MoN (Pnma), Cl trapped at a vacancy of Mo, Cl next to 5 Mo and 6 N, host N displaced off the lattice sites
functional: r2SCAN
nearest Cl–Mo separation: 2.34 Å
nearest Cl–N separation: 2.68 Å
Cl–vacancy distance (vacancy on the nearest ideal N site): 0.38 Å
shortest Cl–V_Mo distance: 1.8 Å